DFT results

Within r2SCAN meta-GGA, Ir4Cu3 in R3 (at 10 GPa) is found to have a relative change in volume ΔV/V_0 of -3.354 %. Within TPSSh, ZrAuIn in F-43m is found to have a theoretical minimum vertical band gap of 0.826 eV. Within HSE06 hybrid DFT, Al2GeS in I-42d (biaxial ε_∥ = -0.5%, (110) plane) (remark: without LO-TO splitting) is found to have a maximum zone-center phonon frequency (no LO-TO splitting) of 404 cm-1. Within r2SCAN meta-GGA, CsCl-type ruthenium monosilicide in Pm-3m (-3.6% strain along the [111] axis, no transverse cell relaxation) is found to have a density of states within about 0.2 eV of the Fermi energy of 0.085 states/eV per atom, a strain energy per atom of 22.66 meV atom⁻¹ and a uniaxial tensile stress (negative in compression) of -17.44 GPa. Within r2SCAN+D3(BJ), Zr3S2Se4 in R3 (at 0.5 GPa) is found to have a volume per atom of 24.2 Å3/atom. copper(II) metasilicate in Pmma (uniaxial [010] strain of -1.5%) was studied in r2SCAN+D3(BJ) (remark: not the ground state), where its distance from Si to its farthest first-shell neighbor equals 1.653 Å and its avg. transverse strain ε_T equals 0.379 %. Within GGA-PBEsol, TiAgCl6 in P-1 is found to have a theoretical density of 3.015 g/cm^3, an avg. NN distance r_NN of 2.335 Å, a unit-cell parameter a of 5.619 Å, a lattice constant b of 6.518 Å, a lattice constant c of 6.792 Å and an avg. 1NN shell distance (Cl site) of 2.373 Å. Rb2HgTe in Fm-3m was studied in r2SCAN meta-GGA (remark: doubtful), where its electron effective mass m* equals 0.41 m_0.